First-principles data

We ran r2SCAN+rVV10 on TiTa₃N₆ [P2₁/c] and found that its volume is 10.7 Å³/atom.
We ran DFT-r2SCAN on Th₃Pt₄Sb₄ [P4̄3m] and found that its volume is 27.9 Å³/atom.
We ran DFT-r2SCAN on SrNbN₂ [Pmmn] and found that its volume is 15.1 Å³/atom.
When HgThMoSe₆ [P6̄2c] is calculated with r2SCAN+rVV10, the volume is 22.4 Å³/atom.